Computed values

Calculations on Pd2GaBr7 [P-1] with r2SCAN+rVV10 yield a magnetic moment per atom of 0.0 μB per atom.
With r²SCAN, we obtain for YNi7Al4 [P4/mmm] a magnetic moment per atom of 0.0 μB per atom.
With r²SCAN, we obtain for LaOsC2 [Amm2] a magnetic moment per atom of 0.0 μB per atom.
With r²SCAN, we obtain for HfO2 [I4/m] a magnetic moment per atom of 0.0 μB per atom.
Calculations on U2FeSb4 [P-4m2] with PBE yield a magnetic moment per atom of 0.0 μB per atom.
With rev-vdW-DF2, we obtain for 3R-TaS2 [R3m] a magnetic moment per atom of 0.0 μB per atom.
With r²SCAN, we obtain for BeF2 [P4122] a magnetic moment per atom of 0.0 μB per atom.
Calculations on Ta5SnSi2 [Fmmm] with r²SCAN yield a magnetic moment per atom of 0.0 μB per atom.
With r²SCAN, we obtain for K2Co3Se4 [Ibam] a magnetic moment per atom of 0.0 μB per atom.
With r²SCAN, we obtain for LaY3Be2O8 [P21] a magnetic moment per atom of 0.0 μB per atom.
Calculations on NaBa2MnH6 [Fm-3m] with PBE yield a magnetic moment per atom of 0.0 μB per atom.
With PBE, we obtain for Sr2SbI [R-3m] a magnetic moment per atom of 0.0 μB per atom.
Calculations on GdHfOs4 [F-43m] with r²SCAN yield a magnetic moment per atom of 1.1 μB per atom.
Calculations on SnB6O4N4 [C2] with r²SCAN yield a magnetic moment per atom of 0.0 μB per atom.
Calculations on Ca2PdPt2Be [Pbcm] with r²SCAN yield a magnetic moment per atom of 0.0 μB per atom.
Calculations on TlPb2TaSe5 [I4/mcm] with r²SCAN yield a magnetic moment per atom of 0.0 μB per atom.